Computed values

Within DFT (PBEsol), the band of the O-H stretch of OH bonded to Si (one mode per cell) at the reacting site before the step O-SiMe3* + Sn(NMe2)4 → O-Sn(NMe2)3* + SiMe3(NMe2) (earlier: SiMe3(NMe2) binds at O-H and loses NMe2 as HNMe2) on α-cristobalite SiO2(101) with 4.9 single silanols per nm² (1.6 nm² cell) (remark: not checked against measurements) is found to have an infrared intensity (per cell, field normal to the surface) of 30 km/mol. Within DFT (PBEsol), the band of the rock of CH3 bonded to Si (mixed with the antisymmetric Si-C stretch of CH3 bonded to Si; the 2nd highest in wavenumber of 3 such; one mode per cell) at the reacting site after the step SiMe3(NMe2) → SiMe3* + NMe2* on bare GaN(10-10) (1.0 nm² cell) (remark: not checked against measurements; the product may have lower forms) is found to have an infrared intensity (per cell, field normal to the surface) of 0.0 km/mol. The band of the rock of CH3 bonded to N (the 2nd highest in wavenumber of 4 such; 2 modes per cell) at the reacting site after the step SiMe3(NMe2) → SiMe3* + NMe2* on hexagonal-phase La2O3(0001), bare (1.2 nm² surface cell) was studied in DFT (PBEsol) (remark: not checked against measurements; the product may have lower forms; rough, from few k-points), where its infrared intensity (per cell, summed over both in-plane directions) equals 16 km/mol. Within DFT (PBEsol), the band of the Si-N stretch of NH2 bonded to Si (mixed with the antisymmetric Si-N stretch of NH bonded to two Si; 4 modes per cell) at the reacting site before the step N-H* + Hf(NMe2)4 → N-Hf(NMe2)3* + HNMe2 on NH2/NH-terminated β-Si3N4(10-10) (4.5 NH2 nm⁻², 4.5 NH nm⁻²) (1.3 nm² surface cell) (remark: not checked against measurements; rough, from few k-points) is found to have an infrared intensity (per cell, summed over both in-plane directions) of 64 km/mol. Within DFT (PBEsol), the band of the rock of SiH3 bonded to Si (mixed with the motion of the slab's own bonds; 4 modes per cell) at the reacting site after the step Si2H6(g) → SiH3* + SiH3* (at two neighbouring top atoms (bare Si and bare Si)) on otherwise hydrogen-covered silicon (111) face (1.2 nm² surface cell) (remark: not checked against measurements; the product may have lower forms) is found to have an infrared intensity (per cell, field normal to the surface) of 0.0 km/mol. Within rev-vdW-DF2, the band of the bend of OH bonded to two Zr (the 2nd highest in wavenumber of 4 such; 3 modes per cell) at the reacting site after the step O-H* + HfCl4 → O-HfCl3* + HCl on hydroxylated m-ZrO2(001) surface at a bridging OH coverage of 7.5 nm⁻² (1.1 nm² surface cell) (remark: not checked against measurements; the product may have lower forms) is found to have an infrared intensity (per cell, field normal to the surface) of 3.7 km/mol. The band of the symmetric Si-C stretch of CH3 bonded to Si (one mode per cell) at the reacting site after the step SiMe3(NMe2) → SiMe3* + NMe2* on pristine Cu(110) (1.1 nm² surface cell) was studied in DFT (PBEsol) (remark: not checked against measurements; the product may have lower forms), where its infrared intensity (per cell, field normal to the surface) equals 6.0 km/mol. The band of the Mo-Cl stretch of Cl bonded to Mo (one mode per cell) at the reacting site after the step MoO2Cl2 → MoO2Cl* + Cl* on bare GaAs(110) (1.4 nm² cell) was studied in DFT (PBEsol) (remark: not checked against measurements; the product may have lower forms; rough, from few k-points), where its infrared intensity (per cell, summed over both in-plane directions) equals 1.2 km/mol. Within r²SCAN+rVV10, the band of the symmetric W-C stretch of C bonded to Mo, O and three W (mixed with the skeletal bend at C bonded to Mo, O and three W; the higher in wavenumber of 2 such; one mode per cell) at the reacting site after the step Mo(CO)6 → Mo(CO)5* + CO* on pristine W(110) (1.1 nm² surface cell) (remark: not checked against measurements; the product may have lower forms) is found to have an infrared intensity (per cell, field normal to the surface) of 26 km/mol. The band of the O-H stretch of OH bonded to Hf (one mode per cell) at the reacting site before the step O-H* + O-Hf(OH)3* → (O)2Hf(OH)2* + H2O (earlier: HfCl4 binds at O-H and loses Cl as HCl, then H2O replaces the grafted group's Cl with OH, releasing HCl (three times)) on hydroxyl-terminated monoclinic HfO2(-111) with 2.3 terminal and 2.3 bridged OH per nm² (1.3 nm² surface cell) was studied in rev-vdW-DF2 (remark: not checked against measurements), where its infrared intensity (per cell, field normal to the surface) equals 120 km/mol. The band of the Al-O stretch of O bonded to two Al and Ru (mixed with the Ru-O stretch of O bonded to two Al and Ru; one mode per cell) at the reacting site after the step O-H* + RuCp2 → O-Ru(C5H5)* + CpH on hydroxylated α-Al2O3(0001) (15.3 bridging OH/nm²) (1.4 nm² surface cell) was studied in rev-vdW-DF2 (remark: not checked against measurements; the product may have lower forms), where its infrared intensity (per cell, field normal to the surface) equals 43 km/mol. The band of the bend of SH bonded to Hf and Zn (the 2nd highest in wavenumber of 4 such; one mode per cell) at the reacting site after the step S-H* + HfCl4 → S-HfCl3* + HCl on zinc-blende ZnS(110) with 1 ML of H2S (one per surface Zn), one-third dissociated into SH and H (1.2 nm² surface cell) was studied in DFT (PBEsol) (remark: not checked against measurements; the product may have lower forms; rough, from few k-points), where its infrared intensity (per cell, summed over both in-plane directions) equals 9.7 km/mol. The band of the Ru-O stretch of O bonded to three Ru and Si (one mode per cell) at the reacting site after the step SiMe3(NMe2) → SiMe3* + NMe2* on Ru(0001)-(2×2)-O (hcp hollow, 1/4 ML) (1.0 nm² surface cell) was studied in rev-vdW-DF2 (remark: not checked against measurements; the product may have lower forms), where its infrared intensity (per cell, field normal to the surface) equals 0.0 km/mol. Within DFT (PBEsol), the band of the skeletal bend at N bonded to two C and Hf (mixed with the skeletal bend at Hf bonded to Ge and three N; torsion of CH3 bonded to N; one mode per cell) at the reacting site after the step Ge-H* + Hf(NMe2)4 → Ge-Hf(NMe2)3* + HNMe2 on Ge(100)-(2×1), with one H on each dimer atom (1.3 nm² cell) (remark: not checked against measurements; the product may have lower forms) is found to have an infrared intensity (per cell, field normal to the surface) of 1.0 km/mol. Within r²SCAN+rVV10, the band of the O-H stretch of OH bonded to Ga (one mode per cell) at the reacting site before the step O-H* + AlMe3 → O-AlMe2* + CH4 on amorphous InGaZnO4 with 6.9 OH per nm² (1.2 nm² cell) (remark: not checked against measurements; one small patch, and a learned potential made the glass) is found to have an infrared intensity (per cell, field normal to the surface) of 8.4 km/mol. The band of the antisymmetric Si-F stretch of F bonded to Si (the lower in wavenumber of 2 such; one mode per cell) at the reacting site before the step F* + SiF3* → SiF4 (earlier: SiF4 dissociates at its bond to F) on bare Ir(111) (1.0 nm² cell) was studied in rev-vdW-DF2 (remark: not checked against measurements), where its infrared intensity (per cell, field normal to the surface) equals 9.9 km/mol. Within DFT (PBEsol), the band of the antisymmetric Hf-Cl stretch of Cl bonded to Hf (one mode per cell) at the reacting site after the step HfCl4 → HfCl3* + Cl* on bare m-WO3(001) (1.1 nm² surface cell) (remark: not checked against measurements; the product may have lower forms; rough, from few k-points) is found to have an infrared intensity (per cell, summed over both in-plane directions) of 150 km/mol. The band of the symmetric As-H stretch of AsH2 bonded to Si (one mode per cell) at the reacting site after the step AsH3(g) → AsH2* + H* (at the two atoms of one dimer (bare Si and bare Si)) on clean Si0.75Ge0.25(001) with the 2×1 reconstruction (2.4 nm² surface cell) was studied in rev-vdW-DF2 (remark: not checked against measurements; the product may have lower forms), where its infrared intensity (per cell, field normal to the surface) equals 0.1 km/mol.